Simulation summary

| compound | space group | case | method | remark | ΔE_sub [eV] |
|---|---|---|---|---|---|
| RbC2N2I3 | Pmmn | Se_I (1-fold site), site fraction 1/12 | r2SCAN+rVV10 | doubtful: it includes the strain energy of another functional's geometry | 1.12 |
| ordered In0.75Ga0.25As0.625Sb0.375 | Pm | Si_As (site 3 of 5), site fraction 1/10 | PBEsol | - | 1.09 |
| gallium(II) sulfide | R-3m | Be_S, site fraction 1/14 | r2SCAN+D3(BJ) | - | 4.64 |
| ScSnTe | P4/nmm | Ti substituting for Sc, 1 in 8 | r²SCAN | - | 1.28 |
| HfNiGa | P-62m | Li_Ga, site fraction 1/9 | optB88-vdW | doubtful: it includes the strain energy of another functional's geometry | 1.37 |
| ordered In1.5Ga1.5N2As | P3m1 | Si_Ga (site 2 of 3), site fraction 1/9 | r²SCAN | - | -0.33 |
| ordered HgSe0.2Te0.8 | Cm | Ag_Hg (site 5 of 5), site fraction 1/15 | PET-OMat-S+D3(BJ) (machine-learned potential) | - | 0.37 |
| Ga7Te10 | R32 | I_Te (site 1 of 5), site fraction 1/20 | rev-vdW-DF2 | doubtful: it includes the strain energy of another functional's geometry | 0.21 |
| Mg4IrZn | I4/mcm | Co_Ir, site fraction 1/8 | r²SCAN | - | 1.99 |
| PbCdSeTe | R3m | As substituting for Te, 1 in 7 | PBEsol | - | 1.57 |
| Mg2YPt9 | P4/mmm | Ag_Mg, site fraction 1/4 | r²SCAN | - | 2.66 |
| T′-La2CuO4 | I4/mmm | Br substituting for O (6-fold site), 1 in 20 | r²SCAN | - | 2.30 |
| AgAlSiSe4 | I-4 | Zn substituting for Ag, 1 in 5 | r²SCAN | - | 0.97 |
| La2PtAl3 | R-3m | Zn_Al, site fraction 1/12 | HSE06 | - | 0.41 |
| Mg3RhPt2 | P-3m1 | Ca_Mg (next to 4 Pt and 4 Rh), site fraction 1/24 | r2SCAN+SOC | doubtful: it includes the strain energy of another functional's geometry | 0.91 |
| ZrTa2Pt2Se10 | P3m1 | Sb substituting for Pt (site 2 of 2), 1 in 6 | SOGGA11 | doubtful: it includes the strain energy of another functional's geometry | 0.58 |